First-principles data

## A-lanthanum oxide, Ge_La defect, M_tot = 1 μ_B at q = -2, M_tot = 0 μ_B at q = -3
hybrid DFT (HSE06) results
remark: one charge is never the lowest (negative U); it has rearranged away from the named sites
ΔQ (-2/-3): 3.64 amu^½ Å
largest shift in atomic position between the relaxed -2 and -3 charge states: 0.19 angstrom

## vertical stack of monolayer PtSe₂ (top) and polar monolayer CuGaP₂Se₆ (bottom), (√3×√3)R30° on (1×1), polar layer strained to fit, with PtSe₂ on its Cu-bearing face and its dipole pointing toward that face
rev-vdW-DF2 with spin-orbit coupling results
remark: not checked against measurements
valence band maximum relative to the vacuum above (at 0.67 of the way from Γ to M in the supercell's folded zone): -5.560 eV
fraction of the VBM state localized on layer 1 from the bottom: 34 %
fraction of the VBM state localized on layer 2 from the bottom: 66 %
E_CBM − E_vac (top-side vacuum, Γ of the supercell BZ): -4.684 eV
contribution of layer 1 from the bottom to the conduction band minimum: 74 %
contribution of layer 2 from the bottom to the conduction band minimum: 26 %

## single Sn interstitial in a-C:H with 36% H content, Fermi energy at midgap
DD-PBE0 on r2SCAN geometries results
remark: not checked against measurements; the glass is a bond-switching model; no lower charge was tried
lowest-energy charge state: 0.00 e

## amorphous Ga-Zn-O with Ga:Zn = 2:1, Ga atom (neighbours O at 1.95, 1.95, 1.96 and 1.99 Å; H at 1.69 Å; nearest metal Ga at 2.67 Å; 1.69 Å from the defect) at an O vacancy with one H 2.0 Å away (charge -1; as H on metal; the missing O was bonded to 2 Ga and 2 Zn; the metals nearest to the vacant site are Ga at 1.5 Å, Zn at 1.6 Å, Ga at 2.0 Å, Zn at 2.7 Å and Zn at 2.8 Å)
HSE06 on r2SCAN geometries results
remark: such values missed their lab check; a learned potential made the glass; metals trap two of the electrons
⁷¹Ga NMR quadrupolar coupling parameter C_Q: 18.4 MHz
electric field gradient asymmetry parameter: 0.42

## zinc- and tantalum-doped TiO₂ anatase (4 Zn and 8 Ta in place of titanium in 12 formula units), lowest-energy configuration in the search, zero-stress geometry, symmetry P1̄, a ≤ b along the parent anatase axes
DFT (LDA) results
remark: not checked against measurements
lattice parameter a: 3.818 angstrom
unit-cell edge length b: 3.843 angstrom
c lattice parameter: 10.214 angstrom
cell volume per formula unit: 37.47 Å³
maximum lattice angle deviation from 90°: 0.4 degrees

## amorphous indium gallium zinc oxide with an atomic ratio of In:Ga:Zn = 5:1:6, In atom (bonded to 5 O; 2.04 Å from the defect) at an O vacancy with one H 2.7 Å away (charge -1; as H on metal; the missing O was bonded to 1 In and 3 Zn; the metals nearest to the vacant site are Zn at 1.6 Å, Zn at 1.8 Å, In at 2.0 Å, Zn at 2.2 Å and Zn at 3.1 Å)
LAK on r2SCAN geometries results
remark: such values missed their lab check, which had only other elements; a learned potential made the glass; it may ionize in a larger cell; metals trap two of the electrons, and in HSE06 such forms are almost never as stable as charge +1
indium-115 quadrupolar coupling C_Q: 251 MHz

## α-cristobalite SiO₂(101) at a surface chlorine coverage of 4.9 nm⁻², Al atom (in CH3AlCl; bonded to C and Cl, and to 2 Cl of the surface) of reacted AlMe2Cl (split into CH3AlCl2 (with Cl from the slab, on Cl) and CH3 (on Si)), adsorbate coverage of 0.61 per nm²
HSE06 ΔSCF on r2SCAN+rVV10 geometries results
remark: its lab check passed, but had no case like this; its calibration, in a metal, may not carry over; other products may be lower
Al 2p3/2 BE (vs. E_vac of the adsorbate-free surface, one-point calibration to experiment): 80.23 eV

## single Pd adatom on Si(100)-(2×1):H (1 H per Si dimer atom)
DFT-PBEsol results
remark: the same calculation in r2SCAN+rVV10 missed its lab check on barriers; the adatom is metastable, as it's lower once it enters or rearranges the surface
adatom migration barrier for hopping in the most favourable direction: 0.540 eV
activation energy for adatom hopping in the second easiest direction: 0.616 eV

## amorphous Si3N4 with 4.3 F and 4.3 NH per nm², etch step (*N)2SiF2 + ClF3(g) → (*N)SiF3 + *N(ClF2) (ClF3 breaking the Si-N back bond; once the site has reacted with 1 HF), at the Si that starts bonded to F at 1.58, F at 1.58, N at 1.72 and N at 1.74 Å, whose 1.72 Å bond breaks, 1.16 nm² cell
transition-state theory on r2SCAN+rVV10 results
remark: this method missed its lab check on barriers; a lower path may exist; its edge-sharing tetrahedra may be unusually reactive; one patch of a glass that a learned potential made; one site of one small amorphous model; the surface is metastable, as it has a lower form
log₁₀[r(1 Torr, 25 °C)/s⁻¹] for reaction from the gas phase (r per free site): -1.9
log₁₀[r(1 Torr, 250 °C)/s⁻¹] for reaction from the gas phase (r per free site): 0.0
log₁₀[r(1 Torr, 600 °C)/s⁻¹] for reaction from the gas phase (r per free site): 1.2
log10 of the rate constant in s⁻¹ for passage from the adsorbed state through the TS at 25 °C: -0.7
log10 of the rate constant in s⁻¹ for passage from the adsorbed state through the TS at 250 °C: 5.5
log10 of the rate constant in s⁻¹ for passage from the adsorbed state through the TS at 600 °C: 8.8

## the gas-phase reaction Ru(acac)2(CO) + SiH3OH → RuH(OSiH3)(acac)2(CO), second reactant: a molecular model of a lone silanol, in its smallest model; surface modeled: silica; acac: acetylacetonate
transition-state theory with Eckart tunneling on PBE0-D3(BJ)//ωB97X-D3(BJ) results
remark: not checked against measurements
decadic logarithm of the reaction rate constant in cm³ per molecule per second at 100 °C in the high-pressure limit: -32.5
decadic logarithm of the reaction rate constant in cm³ per molecule per second at 200 °C in the high-pressure limit: -28.9
decadic logarithm of the reaction rate constant in cm³ per molecule per second at 300 °C in the high-pressure limit: -26.5
decadic logarithm of the reaction rate constant in cm³ per molecule per second at 400 °C in the high-pressure limit: -24.8

## amorphous Ga-Zn-O with Ga:Zn = 1:2, Ga atom (bonded to 4 O; 2.53 Å from the defect) at an O vacancy holding two H (charge +2; as one H on metal and a hydroxyl; the missing O was bonded to 1 Ga and 3 Zn; nearest metals Zn at 1.7 Å, Zn at 2.0 Å, Zn at 2.9 Å, Ga at 3.0 Å and Zn at 3.1 Å)
DFT (r2SCAN) results
remark: such values missed their lab check; a learned potential made the glass; includes a lasting rearrangement of the glass
⁷¹Ga NMR quadrupolar coupling parameter C_Q: 19.3 MHz
electric field gradient asymmetry parameter: 0.69

## rutile SnO2 [P42/mnm], Al on Sn's site next to Zn on Sn's site, charge -2, spin 1/2, about Cs symmetry, nucleus: O with 1 Al at 2.01 Å and 1 Sn at 2.15 Å, with the most spin
hybrid DFT (HSE06) results
Fermi contact hyperfine coupling a_iso of ¹⁷O: -51.4 MHz
anisotropic ¹⁷O hyperfine coupling constant b (A∥ = a + 2b): -134 MHz
nuclear quadrupole coupling constant of ¹⁷O: -14.3 MHz
asymmetry parameter η: 0.41
net unpaired spin inside the atomic Voronoi polyhedron: 0.922 electrons
site-projected net spin of s character (PAW sphere): 0.013 electrons

## amorphous-phase Sc₂O₃, one Ne atom, at one cell's bottleneck, in a ring of 4 Sc and 4 O atoms, centred 1.54 Å from the nearest atom of the undisturbed glass, closest contact Ne to Sc 2.23 Å
rev-vdW-DF2 on r2SCAN+rVV10 geometries results
remark: not checked against measurements; a learned potential made the glass; bonds of the glass change
energy barrier for permeation from the gas phase to the highest saddle point on the most favourable path through the glass: 2.65 eV
overall diffusion barrier along the optimal minimum-energy path (MEP) through the glass, referenced to the lowest-energy site: 2.12 eV

## zincblende zinc sulfide, Ag_Zn–Al_Zn pair, lowest-energy configuration for each charge state
DFT (r2SCAN) results
remark: not checked against measurements
ε(+/0) − Ev: 0.05 eV
pressure coefficient of the energy separation from the VBM up to the (+1/0) level: -7 meV/GPa
pressure coefficient of the (+1/0) transition level relative to the conduction band, as depth below the CBM: 66 meV/GPa

## m-zirconia, Ge_Zr–Oᵢ pair, charge +1, spin 1/2, about C1 symmetry, nucleus: O with 1 O at 1.32 Å, 1 Ge at 1.97 Å and 2 Zr at 2.56 to 2.83 Å, part of the defect, 1.32 Å from the atom with the most spin
DD-PBE0 on HSE06 geometries results
Fermi contact hyperfine coupling a_iso of ¹⁷O: -36.3 MHz
anisotropic ¹⁷O hyperfine coupling constant b (A∥ = a + 2b): -80.7 MHz
nuclear quadrupole coupling constant of ¹⁷O: -12.3 MHz
net unpaired spin inside the atomic Voronoi polyhedron: 0.439 electrons

## hydroxylated monoclinic HfO2(001), with 7.6 bridging OH per nm², surface Hf atom (bonded to 6 O, and to Cl of the adsorbate; 1.1 Å below the adsorbate-free surface's top heavy atom; one of 2 alike) beside intact adsorbed HfCl4, coverage 0.95 per nm²
PBEsol ΔSCF on r2SCAN+rVV10 geometries results
remark: its lab check passed, but had no case like this; partly dissociated, with a bond stretched by over 18%; its calibration, in a metal, may not carry over; less sure for a transition metal in a compound
Hf 4f7/2 BE (vs. E_vac of the adsorbate-free surface, one-point calibration to experiment): 20.95 eV